First-principles data

- freestanding (101)-oriented HfO2 thin film 8 cation layers thick, cut from the ferroelectric orthorhombic Pca2_1 phase, polar c axis, F⁻ adsorption on the positive face and F-for-O substitution on the negative face, 1 of each per 36 Å² surface cell: r2SCAN+rVV10 (remark: not checked against measurements) expansion (+) or contraction (−) of the 7–8 cation layer spacing relative to bulk (numbering starts at the face the polarization points toward) -9.5 %
- a-InGaZnO (In:Ga:Zn = 1:1:2), Zn atom (bonded to 4 O; 3.35 Å from the defect) at an O vacancy (charge +2; the missing O was bonded to 2 Ga and 1 Zn; nearest metals Ga at 1.7 Å, Zn at 1.9 Å, Ga at 1.9 Å, Zn at 3.3 Å and In at 3.3 Å): r²SCAN (remark: not checked against measurements; a learned potential made the glass; the structure isn't a minimum in HSE06; includes a lasting rearrangement of the glass; without the cell's charged background, about 0.2 eV higher per unit of positive charge; with the core hole its sign may differ) initial-state ΔBE(Zn 1s) vs. the Zn mean in the defect-free film 0.32 eV, initial-state zinc 1s core-electron binding energy minus that of the same atom without the defect 0.33 eV
- Ti (space group No. 194), C–vacancy complex, vacancy creation plus C insertion beside 6 Ti, CH4 dissociating to supply C and give off H2: r²SCAN (remark: not checked against measurements; a site further from the vacancy may bind it more) heat of solution without zero-point correction 1.75 eV, solution energy E_sol including zero-point energy 1.19 eV
- bare TiN(100) versus amorphous SiO2 with 4.1 OH per nm², initial uptake of tricarbonyl(trimethylenemethane)ruthenium after the inhibitor hexafluoroacetylacetone (enol) (100 Pa; a full layer wherever it stays), precursor at 10 Pa: transition-state theory on rev-vdW-DF2//r2SCAN+rVV10 (no better than guessing on published processes) (remark: this method missed its lab check on sticking probabilities; first steps on ideal surfaces, not a film's selectivity; one patch of a glass that a learned potential made; the limits are for a further step that takes 1 s or no time; the reference surface relaxed to a lower form; the slab has a lower form; this approach missed its lab check on selectivity; uptake on TiN(100) may be too low) lower end of the estimated range of log10 of the TiN(100) versus SiO2 uptake-rate ratio at 250 °C -34.8, lower end of the estimated range of log10 of the TiN(100) versus SiO2 uptake-rate ratio at 350 °C -29.3, upper estimate of the log10 relative uptake rate, TiN (100) versus SiO2, at 250 °C -32.5, upper estimate of the log10 relative uptake rate, TiN (100) versus SiO2, at 350 °C -25.3
- HI adsorbed on the W(110) surface: r2SCAN+rVV10//rev-vdW-DF2 (remark: the same calculation in rev-vdW-DF2 missed its lab check) Ead (negative = bound) -0.99 eV
- cubic diamond (C), N_C, charge state 0, C_3v symmetry: HSE06 at r2SCAN's lattice ⟨d(N–C)⟩ over 3 C neighbors of the defect N 1.470 angstrom
- gas-phase dissociation V(O)H3⁺ (rearranged) → VH3⁺ (rearranged) + O: ωB97M-V//ωB97X-D3(BJ) (remark: not checked against measurements; unsure, as CCSD(T) disagrees; spin-contaminated; lacks the spin-orbit correction) 0 K dissociation energy 5.61 eV
- 4H-SiC, (O_C + O_C) complex, lowest-energy structure taken separately for each charge: HSE06 (remark: not checked against measurements) lowest principal value of the force dipole tensor at defect charge q = -1, Fermi level at the top of the valence band (positive when it dilates the crystal) -1.8 eV, intermediate principal value of the elastic dipole tensor (positive = expansive) for charge state -1, Fermi level at the VBM 1.6 eV, largest elastic dipole eigenvalue at charge -1, Fermi energy at the valence-band maximum (positive if the lattice expands) 12.3 eV
- amorphous InGaZnO4 with a low mass density of 5.53 g cm⁻³, Zn atom (neighbours O at 1.84, 1.95, 2.06 and 2.15 Å; nearest metal Zn at 2.70 Å), pristine, quenched model 3: r2SCAN ΔSCF (remark: not checked against measurements; a learned potential made the glass) Zn 2p core-level binding energy shift relative to the Zn average in the defect-free film 0.17 eV
- a-In-Zn-O (cation ratio In:Zn = 1:1), O vacancy (charge +1; the missing O was bonded to 2 In and 1 Zn; nearest metals In at 2.0 Å, Zn at 2.1 Å, In at 2.2 Å, In at 3.1 Å and In at 3.3 Å): r²SCAN (remark: not checked against measurements; a learned potential made the glass; it may ionize in a larger cell; this form is never the stable one in HSE06) overall ESR hyperfine broadening from In, Ga and H nuclei (standard deviation σ) 331.7 mT, standard deviation σ of the entire In, Ga and H hyperfine pattern in ESR after removing the nucleus with the largest contribution 24.3 mT, normalized participation ratio of the spin density (~160-atom cell) 0.049
- substitutional Mg at the Ni site 4.0 Å below the Ni/Si-terminated NiSi(111) surface, shortest axis b, longest axis c: RPBE on rescaled rev-vdW-DF2 geometries (remark: the same calculation in rev-vdW-DF2 missed its lab check on pure metals) E_sub (Mg from Mg(s), Ni to FM Ni(s)) 2.42 eV
- gas-phase reaction TaF3Cl2 → TaF2Cl2 + F: a collision-limit estimate on PBE0-D3(BJ) (remark: not checked against measurements) upper-bound log10 k(p→∞) at 200 °C, with k in s⁻¹ -41.8, upper-bound log10 k(p→∞) at 300 °C, with k in s⁻¹ -31.4, upper-bound log10 k(p→∞) at 400 °C, with k in s⁻¹ -24.2
- *AlHF → *AlF + *H on the Al/Rh-terminated RhAl(110) facet: harmonic transition-state theory on r2SCAN+rVV10//rev-vdW-DF2 (remark: the same calculation in rev-vdW-DF2 missed its lab check on barriers) log10 of the reverse rate constant in s⁻¹ at 300 °C, per site at unit coverages 12.1
- ordered Hf0.5Zr0.5O2 (space group No. 4), Ti_Hf, atomically ordered alloy: DD-RSH-CAM (remark: this method missed its lab check on levels) PL FWHM (300 K, hole capture, initial charge -1) 0.73 eV
- Si (space group No. 227), recoil event initiated on the silicon sublattice, single 22.6 eV recoil along [-1 0.19 0] in a 144-atom cell at 0 K, 4-fold Si coordination, launched 47° from the vector to a bonded neighbour, initial line of flight passing 1.5 Å from the Si atom 4.3 Å ahead: r²SCAN (remark: not checked against measurements) highest potential energy of any trajectory frame, referenced to the ideal crystal 20.06 eV
- C vacancy near the interface of SiO2 on 4H-SiC(11-20), 3.8 Å into the 4H-SiC from interface 2, at a site bonded to 4 Si, Fermi level at the VBM of 4H-SiC, against graphite: HISS (remark: one site in one model; the carrier is trapped on other atoms nearby; not checked against measurements) formation energy (q = -2) 10.88 eV
- pristine C54-TiSi2(001), reaction [C2H6N]* + HfCl4 → Cl* + [C2H6N]HfCl3 at a full inhibitor layer of (dimethylamino)trimethylsilane (bound by SiMe3(NMe2) → SiC3H9* + C2H6N*; 1.3 per nm²), slab cell with a surface area of 1.57 nm²: optB88-vdW//r2SCAN+rVV10 (remark: not checked against measurements; the slab has a lower form) ΔEr for non-interacting reactants going to non-interacting products -0.49 eV
- scission of surface-bound Al(CH3)3I into surface-bound Al(CH3)2I and CH3 on Mo(110): harmonic transition-state theory on r2SCAN+rVV10//rev-vdW-DF2 (remark: the same calculation in rev-vdW-DF2 missed its lab check on barriers; an adsorbate has partly split; a pose with a barely broken bond is lower; a reactant or product has no intact minimum; further bonds break past the saddle) log10(k1/s⁻¹), forward step, T = 200 °C 8.1, log10(k1/s⁻¹), forward step, T = 300 °C 8.9, log10(k1/s⁻¹), forward step, T = 400 °C 9.4
- rutile-type TiO2–SiO2 superlattice with (100) interfaces, 1 and 1 cation planes in turn, stress-free, space group Cmmm: r2SCAN+rVV10 (remark: not checked against measurements) oxygen character of the valence-band-edge states 0.99, fraction of Ti character at the bottom of the conduction band 0.83, fraction of O character at the bottom of the conduction band 0.10, fraction of Si character at the bottom of the conduction band 0.06
- reaction Ir(cyclo[CCH2CH2CHCHCH2CH2CH])* → Ir* + cyclo[CCH2CH2CHCHCH2CH2CH]* on Si-terminated IrSi(011) (axes b < a < c): r2SCAN+rVV10//rev-vdW-DF2 (remark: this method puts whole depositions too far uphill) ΔE_rxn (species adsorbed separately) 1.66 eV
- aqueous-phase scission of the Si-O linkage by F⁻ in the Si(CH3)2(OH)-OSiH3 cluster representing a low-κ organosilicate dielectric, 3 added explicit waters, c(etchant) = 1 mol/L, along the associative path: r2SCAN-D4/SMD//B3LYP-D4 (remark: this method missed its lab check) maximum Gibbs energy rise from the reactants or any minimum to a later transition state at 25 °C 73.0 kJ/mol, decadic logarithm of the Eyring–Polanyi rate per bond in s⁻¹ at 25 °C with etchant at 1 mol dm⁻³ 0.0
- gas-phase elimination of atomic chlorine from InCl2I⁺ yielding InClI⁺: ωB97M-V//ωB97X-D3(BJ) (remark: not checked against measurements) 0 K dissociation energy 1.71 eV
- Al7BN8 (space group No. 8), O_N, ordered alloy, Wyckoff position 2a, neighbors: 1 B + 3 Al, mean distance 1.83 Å, elemental reservoirs: HSE06 (remark: a lower state may be missing; not checked against measurements) E_form (EF at midgap) -2.93 eV, preferred defect charge q with the electron chemical potential at mid-gap 1 e, formation energy at the VBM for charge state +1 -5.46 eV
- slab model of the orthorhombic Pbcn ZrO2 (100) surface (free-standing, 4 cation layers), orientation given in the axes of a 5.0 × 5.6 × 5.2 Å cell, both faces clean: r2SCAN+rVV10 (remark: not checked against measurements; the Pbcn crystal isn't quite a minimum; the film left that phase as it relaxed, and what it became depends on the search) excess normal force per unit width per face along the 5.18 Å cell edge (positive in tension) 1.69 N/m, half the slab's total excess 2D stress perpendicular to the 5.18 Å lattice vector (tensile positive) 7.65 N/m, absolute in-plane excess shear stress per surface parallel to the 5.18 Å cell edge 0.00 N/m
- isolated Be⁰–Mn⁰ atom pair, lowest state found, head-on (180° c.m. scattering), c.m. energies: scalar-relativistic CCSD(T) (remark: not checked against measurements) minimum internuclear distance at a collision energy of 3000 eV 0.1709 angstrom
- Ge(110), with one H on each top Ge atom, etch step (*Ge)(*GeH)2GeH + HF(g) + HF(g) → (*Ge)(*GeH)2GeF + HF(g) + H2(g) (HF replacing H, with a second HF as the proton's relay), 1.36 nm² cell: r2SCAN+rVV10 (remark: not checked against measurements) total adsorption energy of the two co-adsorbed reactants (negative for exothermic adsorption) -0.53 eV, ΣE(isolated products) − ΣE(isolated reactants) -0.42 eV, reaction energy before product desorption (relative to isolated reactants) -0.91 eV, combined desorption energy of the two volatile products 0.49 eV
- [Ru(H2O)6]³⁺ + C2F3O2⁻ ⇌ [Ru(C2F3O2)(H2O)5]²⁺ + H2O in water, ligand, in any protonation state: trifluoroacetate: PBE0-D3(BJ)/SMD//B3LYP-D4 with 12 explicit outer waters (remark: the same calculation in ωB97M-V/SMD missed its lab check; the method's mean absolute error on like measurements is 2.2 log units) log10 of the stability constant at 25 °C 3.7
- cuprite (Cu2O), Li_i, μi = μi(pure element) for every species: r2SCAN with HSE06 band edges (remark: a lower state may be missing; not checked against measurements) E_form (EF at midgap) -0.46 eV, preferred defect charge q with the electron chemical potential at mid-gap 1 e
- an isolated pair of neutral Te and Ba atoms, lowest electronic state found, spin-unrestricted: scalar-relativistic r2SCAN spin-squared expectation value ⟨S²⟩ at 0.8 Å 6.01, spin-squared expectation value ⟨S²⟩ at 0.9 Å 3.04, spin-squared expectation value ⟨S²⟩ at 1 Å 2.00, spin-squared expectation value ⟨S²⟩ at 1.1 Å 2.01, spin-squared expectation value ⟨S²⟩ at 1.2 Å 2.01, spin-squared expectation value ⟨S²⟩ at 1.3 Å 2.01
- Sb-for-S substitution in a freestanding 1T-phase SnS2 monolayer: r2SCAN+rVV10 + SOC (remark: the same atoms are lower as another defect; such values missed their lab check) transition level ε(+2/+1) measured from the VBM 0.06 eV, transition level ε(+2/+1) measured down from the CBM 1.90 eV, (+2/+1) charge transition level relative to the vacuum level -7.05 eV, transition level ε(+1/0) measured from the VBM 0.84 eV, transition level ε(+1/0) measured down from the CBM 1.12 eV, (+1/0) charge transition level relative to the vacuum level -6.28 eV
- CH3 on I-precovered Ru(0001) (5.9 I/nm²), lateral cell area: 1.02 nm²: rev-vdW-DF2 shortest C–Ru bond length between adsorbate and surface 2.15 angstrom, adsorbate C–H bond length 1.10 angstrom
- a-In-Ga-O (cation ratio In:Ga = 2:1), In atom (bonded to 5 O; 3.28 Å from the defect) at interstitial H (charge -1; as a hydroxyl; nearest metals Ga at 2.4 Å, In at 2.7 Å, In at 2.8 Å, In at 2.8 Å and In at 3.2 Å): r²SCAN (remark: not checked against measurements; a learned potential made the glass; it may ionize in a larger cell; metals trap two of the electrons, and in HSE06 such forms are almost never as stable as charge +1; without the cell's charged background, about 0.2 eV higher per unit of positive charge; with the core hole its sign may differ) initial-state ΔBE(In 1s) vs. the In mean in the defect-free film -0.44 eV, initial-state indium 1s core-electron binding energy minus that of the same atom without the defect 0.22 eV